First-principles data

crystal	system	theory	remark	EB(C 1s) (adsorbate-free surface E_vac = 0, calibrated to one experimental line) [eV]
α-cristobalite SiO2(101) surface with 4.9 single silanol groups per nm²	C atom (in C8H21HfN2; bonded to 3 H and C; one of 4 alike) of the adsorbed product of the step O-Hf(NEt2)3* → O-HfH(NEt2)2* + EtN=CHMe (earlier: Hf(NEt2)4 binds at O-H and loses NEt2 as HNEt2), adsorbed at an areal density of 0.61/nm²	r2SCAN ΔSCF on r2SCAN+rVV10 geometries	its lab check passed, but had no case like this; the product may have lower forms	290.01